Simulation summary

When BaCaCdP2 (Cmc2_1) is calculated with HSE06, the calculated band gap is 1.50 eV.
We ran r2SCAN on Pt4Cu4Au5 (I4/m) and found that its calculated band gap is 0.00 eV.
When C10H18N2O7 (Pc) is calculated with HSE06, the calculated band gap is 6.69 eV.
We ran HSE06 on C6H4Cl3N (P2_1) and found that its calculated band gap is 4.11 eV.
We ran HSE06 on K3Pu3GeS8 (R-3m) (remark: HSE06 closes the semilocal gap, though in our runs on magnetic salts it nearly always widened so narrow a gap, so its electrons may have settled in another state) and found that its calculated band gap is 0.00 eV.
When Tl3SrCd2F9 (P-3m1) is calculated with HSE06, the calculated band gap is 5.37 eV.
We ran HSE06 on Sr2ThS4 (Pbam) and found that its calculated band gap is 3.50 eV.
We ran r2SCAN+rVV10 on K5HCl4 (Immm) and found that its calculated band gap is 4.19 eV.
We ran r2SCAN on Pd2Pt3Cu4 (C2/m) and found that its calculated band gap is 0.00 eV.
We ran HSE06 on Sr2ZnSbAs (Cmc2_1) and found that its calculated band gap is 0.71 eV.
When Cu2ZrSeS2 (C2/m) is calculated with HSE06, the calculated band gap is 1.25 eV.
When paramelaconite (Cu4O3) is calculated with HSE06, the calculated band gap is 2.50 eV. Measurements on Cu4O3 (paramelaconite, I41/amd) find an optical gap of 1.75 eV (298 K, approximate, sputtered film, direct allowed transition assumed, Tauc plot).
We ran HSE06 on Ba4Ru3TaO12 (R-3m) and found that its calculated band gap is 1.60 eV.
We ran HSE06 on Li2YInS4 (P2/m) and found that its calculated band gap is 2.29 eV.
We ran r2SCAN+rVV10 on Ag3PTe4 (Pmn2_1) and found that its calculated band gap is 0.17 eV.
When LiFe(SeO4)Cl (P2_1/m) is calculated with HSE06, the calculated band gap is 3.34 eV.